RPBE run on Na6ZnSn2 (C2/m) finished: density of states within about 0.2 eV of the Fermi level = 0.098 states/eV per atom
WC run on O3 Ti1 V1 (R3̄) finished: net moment = 0.00 μB per atom